Computed values

Calculations on an ordered monolayer of the alcohol C12H26O (R-OH → RO* + H*, R = dodecyl, H* on a surface anion) on clean rutile SnO₂(110) slab (molecules packed at 3.11 per nm², 2 to a cell) with BEEF-vdW on rev-vdW-DF2 geometries (remark: this kind of calculation missed its lab check; sensitive to the slab's thickness; such changes were mostly too negative) yield a WF shift vs. uncoated substrate (flat-band vacuum-level step) of -1.14 eV.
With r2SCAN+rVV10 on rev-vdW-DF2 geometries, we obtain for an ordered monolayer of the silanetriol C6H7F9O3Si (O-H* + R-Si(OH)3 → O-Si(OH)2R* + H2O, R = 1H,1H,2H,2H-perfluorohexyl) on 4H-polytype SiC(0001) with every topmost Si atom bearing one OH (molecules packed at 3.05 per nm², 1 to a cell) (remark: this kind of calculation missed its lab check; on the hexagonally stacked one of this polytype's two terraces; such changes were mostly too negative; the silanes aren't cross-linked; the uncoated slab has two close forms, which differ in work function) a WF shift vs. uncoated substrate (flat-band vacuum-level step) of 0.37 eV.
With r2SCAN+rVV10 on rev-vdW-DF2 geometries, we obtain for an ordered monolayer of the phosphonic acid C4H11O3P (R-PO(OH)2 → RPO3H* + ½ H2, R = butyl) on bare Al(111) surface (molecules packed at 4.15 per nm², 2 to a cell) (remark: this kind of calculation missed its lab check; such changes were mostly too negative; a thicker slab binds a little more weakly) a work function change upon coating of -1.88 eV.
With r2SCAN+rVV10 on rev-vdW-DF2 geometries, we obtain for an ordered monolayer of the alcohol C8H18O (R-OH → RO* + H*, R = octyl, H* on a surface anion) on clean AlN(101̄0) (molecules packed at 4.32 per nm², 2 to a cell) (remark: this kind of calculation missed its lab check; such changes were mostly too negative) a WF shift vs. uncoated substrate (flat-band vacuum-level step) of -0.11 eV.
Calculations on an ordered monolayer of C6H6O (R-OH → RO* + H*, R = phenyl, H* on a surface anion) on bare tetragonal SrTiO3(001), SrO-ended (molecules packed at 3.3 per nm², 1 to a cell) with r2SCAN+rVV10 on rev-vdW-DF2 geometries (remark: this kind of calculation missed its lab check; such changes were mostly too negative) yield a WF shift vs. uncoated substrate (flat-band vacuum-level step) of 2.30 eV.
With rev-vdW-DF2, we obtain for an ordered monolayer of the phosphonic acid C11H26NO3P (R-PO(OH)2 → RPO3H* + ½ H2, R = 11-aminoundecyl) on bare Rh(111) (4.6 molecules per nm², 2 per cell) (remark: this kind of calculation missed its lab check; such changes were mostly too negative) a work function change upon coating of -1.63 eV.
Calculations on an ordered monolayer of the phosphonic acid C12H11O3P (R-PO(OH)2 → RPO3H* + H*, R = biphenyl-4-yl, H* on a surface anion) on clean wz-ZnO(101̄0) surface (molecules packed at 2.98 per nm², 1 to a cell) with rev-vdW-DF2 (remark: this kind of calculation missed its lab check; such changes were mostly too negative) yield a WF shift vs. uncoated substrate (flat-band vacuum-level step) of -0.55 eV.
With rev-vdW-DF2, we obtain for an ordered monolayer of the sulfonic acid C10H5F17O3S (R-SO3H → RSO3* + H*, R = 1H,1H,2H,2H-perfluorodecyl, H* on a surface anion) on bare GaN(10-10) (2.43 molecules per nm², 2 per cell) (remark: this kind of calculation missed its lab check; such changes were mostly too negative) a WF shift vs. uncoated substrate (flat-band vacuum-level step) of -0.09 eV.